Calculated properties

isolated system of one neutral aluminum atom and one neutral lanthanum atom, lowest-energy state found, with respect to the isolated atoms by scalar-relativistic CCSD(T) (remark: not checked against measurements) → interaction energy at a separation of 0.25 Å 7734.4 eV, interaction energy at a separation of 0.3 Å 5147.0 eV, interaction energy at a separation of 0.4 Å 2460.8 eV, interaction energy at a separation of 0.45 Å 1776.4 eV, interaction energy at a separation of 0.5 Å 1324.7 eV, interaction energy at a separation of 0.6 Å 784.1 eV
isolated system of one neutral sodium atom and one neutral rubidium atom, lowest-energy state found, with respect to the isolated atoms by scalar-relativistic MP2 (remark: not checked against measurements) → interaction energy at a separation of 1.1 Å 56.72 eV, interaction energy at a separation of 1.2 Å 40.41 eV, interaction energy at a separation of 1.3 Å 28.71 eV, interaction energy at a separation of 1.4 Å 20.28 eV, interaction energy at a separation of 1.5 Å 14.28 eV, interaction energy at a separation of 1.6 Å 10.06 eV
an isolated pair of neutral Ne and Ca atoms, lowest electronic state found, relative to the separate atoms by scalar-relativistic Hartree-Fock (remark: not checked against measurements) → interaction energy at a separation of 0.4 Å 949.5 eV, interaction energy at a separation of 0.45 Å 709.9 eV, interaction energy at a separation of 0.5 Å 523.4 eV, interaction energy at a separation of 0.6 Å 291.1 eV, interaction energy at a separation of 0.7 Å 172.2 eV, interaction energy at a separation of 0.8 Å 108.6 eV
isolated system of one neutral tellurium atom and one neutral xenon atom, lowest-energy state found, with respect to the isolated atoms by scalar-relativistic MP2 (remark: not checked against measurements) → interaction energy at a separation of 1.4 Å 74.77 eV, interaction energy at a separation of 1.5 Å 52.59 eV, interaction energy at a separation of 1.6 Å 36.83 eV, interaction energy at a separation of 1.8 Å 17.68 eV, interaction energy at a separation of 2 Å 8.236 eV, interaction energy at a separation of 2.2 Å 3.777 eV
isolated system of one neutral cesium atom and one neutral tungsten atom, lowest-energy state found, with respect to the isolated atoms by scalar-relativistic r2SCAN (remark: not checked against measurements; lacks spin-orbit coupling, which matters here) → interaction energy at a separation of 1.2 Å 139.5 eV, interaction energy at a separation of 1.3 Å 93.93 eV, interaction energy at a separation of 1.4 Å 62.79 eV, interaction energy at a separation of 1.5 Å 42.13 eV, interaction energy at a separation of 1.6 Å 28.37 eV, interaction energy at a separation of 1.8 Å 12.73 eV
isolated system of one neutral iridium atom and one neutral platinum atom, lowest-energy state found, with respect to the isolated atoms by scalar-relativistic LDA (remark: not checked against measurements; lacks spin-orbit coupling, which matters here) → interaction energy at a separation of 1.1 Å 190.3 eV, interaction energy at a separation of 1.2 Å 115.5 eV, interaction energy at a separation of 1.3 Å 69.71 eV, interaction energy at a separation of 1.4 Å 41.10 eV, interaction energy at a separation of 1.5 Å 22.93 eV, interaction energy at a separation of 1.6 Å 11.59 eV
isolated system of one neutral zinc atom and one neutral bromine atom, lowest-energy state found, with respect to the isolated atoms by scalar-relativistic LDA (remark: not checked against measurements) → interaction energy at a separation of 0.25 Å 10636.1 eV, interaction energy at a separation of 0.3 Å 6973.3 eV, interaction energy at a separation of 0.35 Å 4607.3 eV, interaction energy at a separation of 0.4 Å 3184.5 eV, interaction energy at a separation of 0.45 Å 2286.3 eV, interaction energy at a separation of 0.5 Å 1664.7 eV
isolated system of one neutral vanadium atom and one neutral palladium atom, lowest-energy state found, with respect to the isolated atoms by scalar-relativistic PBE0 (remark: not checked against measurements) → interaction energy at a separation of 2 Å -1.480 eV
isolated system of one neutral potassium atom and one neutral cobalt atom, lowest-energy state found, with respect to the isolated atoms by scalar-relativistic CCSD(T) (remark: not checked against measurements) → interaction energy at a separation of 1.8 Å 2.117 eV, interaction energy at a separation of 2 Å 0.830 eV, interaction energy at a separation of 2.2 Å 0.083 eV, interaction energy at a separation of 2.4 Å -0.380 eV
isolated system of one neutral germanium atom and one neutral molybdenum atom, lowest-energy state found, with respect to the isolated atoms by scalar-relativistic r2SCAN (remark: not checked against measurements) → interaction energy at a separation of 1.3 Å 40.80 eV, interaction energy at a separation of 1.4 Å 25.42 eV, interaction energy at a separation of 1.5 Å 15.43 eV, interaction energy at a separation of 1.6 Å 8.900 eV, interaction energy at a separation of 1.8 Å 1.894 eV, interaction energy at a separation of 2 Å -0.856 eV
isolated system of one neutral arsenic atom and one neutral indium atom, lowest-energy state found, with respect to the isolated atoms by scalar-relativistic r2SCAN (remark: not checked against measurements) → interaction energy at a separation of 2.2 Å -1.157 eV, interaction energy at a separation of 2.4 Å -1.699 eV
an isolated pair of neutral Ga and Tc atoms, lowest electronic state found, relative to the separate atoms by scalar-relativistic MP2 (remark: not checked against measurements) → interaction energy at a separation of 2.2 Å -0.647 eV